Computed values

According to rev-vdW-DF2, substitutional Sn on the Se site (site 2 of 2) in 4H(b)-tantalum diselenide (1 of 24 replaced) has a substitution energy of 2.2 eV.
According to r²SCAN, substitutional Al on the Ti site in ZrTiSeTe$_3$ (No. 6) (1 of 4 replaced) (remark: doubtful: it includes the strain energy of another functional's geometry) has a substitution energy of 1.7 eV.
According to GGA-PBEsol, substitutional Fe on the Mg site in double perovskite MgLa$_2$GeO$_6$ (1 of 4 replaced) has a substitution energy of 4.3 eV.
According to MACE-MPA-0 (machine-learned potential), Mn substituting for Nb in NbIr (P4/mmm) (1 in 16) has a substitution energy of 0.4 eV.